First-principles data

With r²SCAN+SOC, we obtain for a (010) slab of La3NTeSe (P21/m) (slab thickness = 6.3 Å) an electron work function of 2.7 eV.